[DFT-r2SCAN] FeTa3 (No. 11): Fermi-level DOS projected onto Ta 5d orbitals (per eV per Ta atom) = 0.47, Fermi-level DOS projected onto Fe 3d orbitals (per eV per Fe atom) = 0.64
[DFT-r2SCAN] Al4Pt3RhY2 (No. 115): Fermi-level DOS projected onto Y 4d orbitals (per eV per Y atom) = 1.06, Fermi-level DOS projected onto Rh 4d orbitals (per eV per Rh atom) = 0.31, Fermi-level DOS projected onto Pt 5d orbitals (per eV per Pt atom) = 0.26, Fermi-level DOS projected onto Al 3p orbitals (per eV per Al atom) = 0.59
[r2SCAN+U] Li6Ce4F19 (I23): Fermi-level DOS projected onto Ce 5d orbitals (per eV per Ce atom) = 0.006, Fermi-level DOS projected onto Ce 4f orbitals (per eV per Ce atom) = 4.29, Fermi-level DOS projected onto F 2p orbitals (per eV per F atom) = 0.018
[DFT-r2SCAN] Sn2CaBa2 (No. 12): Fermi-level DOS projected onto Ba 5d orbitals (per eV per Ba atom) = 0.071, Fermi-level DOS projected onto Ca 3d orbitals (per eV per Ca atom) = 0.046, Fermi-level DOS projected onto Sn 5s orbitals (per eV per Sn atom) = 0.004, Fermi-level DOS projected onto Sn 5p orbitals (per eV per Sn atom) = 0.083
[DFT-r2SCAN] ZnY3Ge3 (No. 12): Fermi-level DOS projected onto Y 4d orbitals (per eV per Y atom) = 0.66, Fermi-level DOS projected onto Zn 3d orbitals (per eV per Zn atom) = 0.016, Fermi-level DOS projected onto Ge 4s orbitals (per eV per Ge atom) = 0.019, Fermi-level DOS projected onto Ge 4p orbitals (per eV per Ge atom) = 0.24
[DFT-r2SCAN] WRhPdPt (P4mm): Fermi-level DOS projected onto W 5d orbitals (per eV per W atom) = 0.70, Fermi-level DOS projected onto Rh 4d orbitals (per eV per Rh atom) = 0.72, Fermi-level DOS projected onto Pd 4d orbitals (per eV per Pd atom) = 0.60, Fermi-level DOS projected onto Pt 5d orbitals (per eV per Pt atom) = 0.47
[DFT-r2SCAN] Ta3W6Mo (P21/m): Fermi-level DOS projected onto Ta 5d orbitals (per eV per Ta atom) = 0.27, Fermi-level DOS projected onto W 5d orbitals (per eV per W atom) = 0.32, Fermi-level DOS projected onto Mo 4d orbitals (per eV per Mo atom) = 0.24
[DFT-r2SCAN] Zn5Ir6Zr (No. 65): Fermi-level DOS projected onto Zr 4d orbitals (per eV per Zr atom) = 0.25, Fermi-level DOS projected onto Ir 5d orbitals (per eV per Ir atom) = 0.48, Fermi-level DOS projected onto Zn 3d orbitals (per eV per Zn atom) = 0.024
[DFT-r2SCAN] Hf3Zn3C (Fd-3m): Fermi-level DOS projected onto Hf 5d orbitals (per eV per Hf atom) = 1.04, Fermi-level DOS projected onto Zn 3d orbitals (per eV per Zn atom) = 0.017, Fermi-level DOS projected onto C 2p orbitals (per eV per C atom) = 0.056
[DFT-r2SCAN] HfNbZn6 (P4/mmm): Fermi-level DOS projected onto Hf 5d orbitals (per eV per Hf atom) = 1.43, Fermi-level DOS projected onto Nb 4d orbitals (per eV per Nb atom) = 1.20, Fermi-level DOS projected onto Zn 3d orbitals (per eV per Zn atom) = 0.015
[DFT-r2SCAN] Pt3YSi (No. 99): Fermi-level DOS projected onto Y 4d orbitals (per eV per Y atom) = 0.65, Fermi-level DOS projected onto Pt 5d orbitals (per eV per Pt atom) = 0.24, Fermi-level DOS projected onto Si 3p orbitals (per eV per Si atom) = 0.37
[DFT-r2SCAN] Zn7Au4Ba3 (No. 12): Fermi-level DOS projected onto Ba 5d orbitals (per eV per Ba atom) = 0.58, Fermi-level DOS projected onto Au 5d orbitals (per eV per Au atom) = 0.047, Fermi-level DOS projected onto Zn 3d orbitals (per eV per Zn atom) = 0.005